| formula | symmetry | system | theory | density of states N(E) averaged over approximately EF ± 0.2 eV [states/eV per atom] |
|---|---|---|---|---|
| Nb6CN2 (10-10) | P-31m, no. 162 | 18.4 Å thick | DFT-PBEsol | 0.562 |